Computed values

At the HSE06-D3(BJ)//r2SCAN+rVV10 with a CCSD(T) cluster correction level, the etch step (*Si)SiH2(OH) + H2O(g) → *SiH + SiH2(OH)2(g) (H2O breaking the last Si-Si back bond) on Si(111), with one H on each top Si atom (1.15 nm² cell) (remark: r2SCAN+rVV10 missed its lab check on barriers) shows a forward barrier from the adsorbed state of 1.51 eV, an energy of the transition state with respect to the infinitely separated reactants of 1.18 eV and a backward activation energy E_a,b (adsorbed products as reference) of 2.16 eV. At the HSE06-D3(BJ)//r2SCAN+rVV10 level, the reaction O-Hf(OEt)3* + H2O → O-Hf(OH)(OEt)2* + EtOH (co-reactant's ligand exchange; following O-H* + Hf(OEt)4 → O-Hf(OEt)3* + EtOH; the grafted Hf is bonded to one O and one OH of the surface) on silanol-terminated SiO2(101) in the α-cristobalite structure, α_OH = 4.9 OH/nm² (single silanols only) (1.63 nm² simulation cell) (remark: r2SCAN+rVV10 missed its lab check on barriers) shows an E_a (relative to the adsorbed state) of 0.33 eV, an E_TS − E(separated reactants) of -0.46 eV, an energy barrier of the reverse surface reaction, from adsorbed products of 0.20 eV and an overall activation energy, largest rise from any state to a later one, with desorption included of 1.20 eV.